Simulation summary

* amorphous HfO2 surface with an OH density of 6.7 nm⁻², reaction O-[C3H9Si]* + Hf(NMe2)4 → O-Hf(NMe2)3* + [C3H9Si]NMe2 (Hf(NMe2)4 = tetrakis(dimethylamido)hafnium) at a full inhibitor layer of (dimethylamino)trimethylsilane (bound by SiMe3(NMe2) + H* → SiC3H9* + C2H7N; 2.5 per nm²), less one molecule per cell,, 1.19 nm² supercell: r2SCAN+rVV10 (remark: not checked against measurements; from a constrained structure, not a true saddle; one patch of a glass that a learned potential made; other bonds change too) ETS relative to the separated reactants 0.44 eV, barrier height measured from the adsorbed state 1.48 eV
* gaseous GeBrI2, name: bromodiiodogermyl radical: B2GP-PLYP-D3(BJ)//ωB97X-D3(BJ) (remark: not checked against measurements) vertical ionization potential 8.39 eV, adiabatic ionization energy 7.68 eV, electron affinity (adiabatic) 3.72 eV
* the gas-phase dissociative ionization e⁻ + SBr → S⁺ + Br + 2 e⁻: CCSD(T)//ωB97X-D3(BJ) (remark: not checked against measurements) 0 K thermochemical limit for the reaction 12.64 eV
* cubic rocksalt (B1) AlN with magnesium and tantalum substituting 25% and 12.5% of the cations, respectively, fully relaxed, single Al30Mg12Ta6N48 SQS: r²SCAN (remark: the same calculation in r2SCAN+rVV10 missed its lab check) ΔE relative to wurtzite 142.6 meV per formula unit